{"compound": "Ba3MgPa2O9", "space_group": "P-3m1", "method": "HSE06", "computed least direct gap [eV]": 5.19, "computed band gap with spin-orbit coupling [eV]": 4.72, "computed least direct gap with spin-orbit coupling [eV]": 4.72}
{"compound": "Cs2LaYSe4", "space_group": "P-3m1", "method": "r2SCAN+rVV10", "computed least direct gap [eV]": 2.70}
{"compound": "MgIn2N2", "space_group": "R-3m", "method": "GW (G0W0@r2SCAN)", "computed least direct gap [eV]": 1.05, "quasiparticle weight at valence top": 0.73, "quasiparticle weight at conduction bottom": 0.77, "computed band gap with spin-orbit coupling [eV]": 1.00, "computed least direct gap with spin-orbit coupling [eV]": 1.06}
{"compound": "C8H15NO6", "space_group": "P1", "method": "HSE06", "computed least direct gap [eV]": 5.35, "computed band gap with spin-orbit coupling [eV]": 5.18}